First-principles data

When cubic InCoF3 (Pm-3m) is calculated with r²SCAN+U, the calculated band-gap energy is 2.88 eV.